First-principles data

crystal	space group	case	functional	remark	A_iso(⁷⁷Se) [MHz]	uniaxial hyperfine parameter (A∥ − A_iso)/2 of selenium-77 [MHz]
diamond cubic Si	Fd-3m	In on Si's site next to Se on Si's site, charge 0, spin 1/2, about C3v symmetry, nucleus: Se with 3 Si at 2.48 Å and 1 In at 2.74 Å, part of the defect, 2.48 Å from the atom with the most spin	DD-PBE0 on HSE06 geometries	probably depends on the cell's size; the isotropic part lacks core polarization	1221	11.7